Calculations on Mo(C6H6)2 adsorbed on a full inhibitor layer of bis(dimethylamino)dimethylsilane (bound by SiMe2(NMe2)2 + H* → SiC4H12N* + C2H7N; 2.1 per nm²), less one molecule per cell, on amorphous SiO2 with 4.1 OH per nm² (1.45 nm² cell) with transition-state theory on r2SCAN+rVV10 (remark: not checked against measurements; a structure isn't fully relaxed; one patch of a glass that a learned potential made; the reference layer relaxed to a lower form; the slab has a lower form; with estimated vibrations) yield an Arrhenius activation energy for molecular desorption (250 °C) of 0.62 eV, a log10 of the frequency factor for molecular desorption in s⁻¹ at 250 °C of 16.4, a lg(k_des/s⁻¹), molecular desorption, T = 150 °C of 9.0, a lg(k_des/s⁻¹), molecular desorption, T = 250 °C of 10.4 and a lg(k_des/s⁻¹), molecular desorption, T = 350 °C of 11.4.
With transition-state theory on rev-vdW-DF2//r2SCAN+rVV10, we obtain for (cyclopentadienyl)tris(dimethylamido)hafnium adsorbed on a full inhibitor layer of benzenethiol (bound by PhSH + NH2* → C6H5S* + NH3; 3.4 per nm²), less one molecule per cell, on amorphous Si3N4 with 4.3 NH2 and 4.3 NH per nm² (1.16 nm² cell) (remark: not checked against measurements; one patch of a glass that a learned potential made; the slab has a lower form; with estimated vibrations) an Arrhenius activation energy for molecular desorption (250 °C) of 0.67 eV, a lg(k_des/s⁻¹), molecular desorption, T = 150 °C of 11.1 and a lg(k_des/s⁻¹), molecular desorption, T = 250 °C of 12.7.
Calculations on tetrakis(dimethylamido)hafnium adsorbed on a full inhibitor layer of 3-hexyne (bound by hexyne → C6H9* + ½ H2; 3.2 per nm²) on bare Ru(0001) slab (1.57 nm² periodic slab model) with transition-state theory on r2SCAN+rVV10 (remark: not checked against measurements; with estimated vibrations) yield an Arrhenius activation energy for molecular desorption (250 °C) of 0.77 eV, a log10 of the frequency factor for molecular desorption in s⁻¹ at 250 °C of 19.1, a lg(k_des/s⁻¹), molecular desorption, T = 150 °C of 9.9, a lg(k_des/s⁻¹), molecular desorption, T = 250 °C of 11.7 and a lg(k_des/s⁻¹), molecular desorption, T = 350 °C of 12.9.